| formula | symmetry | case | theory | result |
|---|---|---|---|---|
| thorium ruthenium silicide (ThRuSi3) | I4mm | (100) surface, 6.3 Å film | r2SCAN | mean density of states in a window of roughly ±0.2 eV centred on E_F 0.372 states/eV per atom |
| NbO-type MoN | - | neutral B at an interstitial site, 24-atom cell | r2SCAN | largest displacement magnitude among host-lattice atoms 0.243 angstrom |
| yttrium indium selenide (Y4InSe3) | I4/mmm | (100) surface, 5.8 Å film | HSE06 | work function 3.32 eV |
| Ga6P5As | P2 | neutral Ga vacancy (next to 1 As and 3 P), 24-atom cell | HSE06 | calculated largest energy gap near the Fermi level 1.560 eV; calculated gap between the highest occupied and lowest unoccupied levels 0.000 eV |
| intermetallic MgScNiCu(110) surface | F-43m | 8.8 Å film | HSEsol | work function 3.63 eV |
| intermetallic YNi4Ga6 | P-6m2 | neutral Ni vacancy (8-fold site), 33-atom cell | PBEsol+DMFT | maximum long-time d-shell magnetic moment in the paramagnetic phase 0.052 Bohr magnetons; largest instantaneous d-shell moment m_inst 0.978 Bohr magnetons |
| intermetallic Ti4GaSn(11-20) surface | P-6m2 | 6.9 Å film | r2SCAN | surface energy per unit area 1.69 J/m² |
| magnesium zinc telluride (MgZn2Te3) | C222_1 | (110) surface, 17.7 Å film | AM05 | electron affinity χ 3.66 eV |